amorphous In-Ga-Zn oxide (In:Ga:Zn = 4:1:1), O atom (bonded to 2 In and 1 Ga; 2.44 Å from the defect) at an O vacancy holding two H (charge 0; as two H on metals; the missing O was bonded to 2 In, 1 Ga and 1 Zn; nearest metals Ga at 2.0 Å, In at 2.4 Å, Zn at 2.4 Å, In at 2.5 Å and In at 3.2 Å); r²SCAN (remark: such values missed their lab check; a learned potential made the glass); ¹⁷O QCC (C_Q): 5.85 MHz; electric-field-gradient (EFG) asymmetry η: 0.21
a-In-Ga-O (cation ratio In:Ga = 1:2), In atom (neighbours O at 2.01, 2.09, 2.20, 2.23 and 2.26 Å; nearest metal Ga at 3.04 Å), quenched sample no. 2, free of defects; LAK ΔSCF on r2SCAN geometries (remark: not checked against measurements; a learned potential made the glass); In 3d core-level shift (CLS) from the mean In binding energy in the pristine film: 0.35 eV
encounter complex in the gas-phase protolytic reaction of WCl6 with N2H4 yielding W(NH2NH)Cl5 and HCl, calculated as a singlet; ωB97M-V//ωB97X-D3(BJ) (remark: not checked against measurements); enthalpy relative to the separated reactants at 298 K: -39.7 kJ/mol
CH2SiH3⁻(g) → SiH3CH(g) + H⁻(g), parent molecule: silylmethyl radical; ωB97M-V//ωB97X-D3(BJ) (remark: not checked against measurements); reaction energy for dissociation at 0 K: 4.64 eV
bare Mo(110) surface, reaction OMe* → O* + CH3* (ligand's decomposition on a metal; following MeOH → OMe* + H), in-plane supercell area 1.12 nm²; r2SCAN+rVV10 (remark: a structure isn't fully relaxed); ZPE correction to the barrier: -0.13 eV
freestanding (001)-oriented HfO2 thin film 6 cation layers thick, cut from the ferroelectric orthorhombic Pca2_1 phase, polar direction c, 1×2 lateral cell, positive face capped with 2 OH⁻ and negative face with 2 H⁺, 1 Ca atoms on the Hf sublattice and 1 vacant O site per 52 Å² cell, dopants confined to the outermost cation layer of the negative-polarity face; LDA on r2SCAN+rVV10 geometries (remark: not checked against measurements); solution energy (taking up rock-salt CaO and giving off monoclinic HfO2): -1.063 eV per Ca
protolytic cleavage of a ligand from NbCl5 by HN(CH3)2 yielding Nb(N(CH3)2)Cl4 and HCl in the gas phase; transition-state theory with Eckart tunneling on ωB97M-V//ωB97X-D3(BJ) (remark: this method missed its lab check on rates); log10 of the high-pressure-limit rate constant (cm³ molecule⁻¹ s⁻¹) at 100 °C: -19.5; log10 of the high-pressure-limit rate constant (cm³ molecule⁻¹ s⁻¹) at 200 °C: -18.4; log10 of the high-pressure-limit rate constant (cm³ molecule⁻¹ s⁻¹) at 300 °C: -17.6; log10 of the high-pressure-limit rate constant (cm³ molecule⁻¹ s⁻¹) at 400 °C: -17.0
aqueous conversion of [MoOCl2(OH)(H2O)2] (distorted octahedral, doublet) to [MoOCl2(OH)(H2O)] (trigonal bipyramidal, doublet), balanced with H2O(l); r2SCAN-D4/SMD//B3LYP-D4 with no outer waters (remark: not checked against measurements); ΔG°(25 °C): 2.9 kJ/mol
bare TiN(100) surface, bis(cyclopentadienyl)ruthenium adsorbed, in-plane cell area 1.16 nm²; r2SCAN+rVV10; μ_cell(after adsorption) − μ_cell(before adsorption), positive for the positive end outward: 0.23 e Å; ΔΦ_ads: -0.38 eV; ΔZPE for adsorption: 0.00 eV; ΔS_ads (harmonic, 250 °C, 1 bar): -152 J/(mol K)
gas-phase reaction SnMe3(iPr-amd) → SnMe3 + iPr-amd, iPr-amd: N,N'-diisopropylacetamidinato; r2SCAN-D4//PBE0-D3(BJ) (remark: not checked against measurements); BDE at 298 K: 278.9 kJ/mol
gas-phase electron-impact dissociative ionization BHBr + e⁻ → Br⁺ + BH + 2e⁻; r2SCAN-D4//ωB97X-D3(BJ) (remark: not checked against measurements); thermochemical threshold Eth(0 K): 16.03 eV
amorphous In-Zn oxide (In:Zn = 5:1), In atom (neighbours O at 2.11, 2.21, 2.22, 2.23 and 2.30 Å; H at 1.87 Å; nearest metal Zn at 3.08 Å; 1.87 Å from the defect) at interstitial H (charge -1; as H on metal; nearest metals In at 1.9 Å, In at 1.9 Å, Zn at 2.8 Å, Zn at 2.9 Å and In at 3.1 Å); r²SCAN (remark: such values missed their lab check, which had only other elements; a learned potential made the glass; usually not the lowest form at this charge; includes a lasting rearrangement of the glass); C_Q(¹¹⁵In): -179 MHz; electric-field-gradient (EFG) asymmetry η: 0.40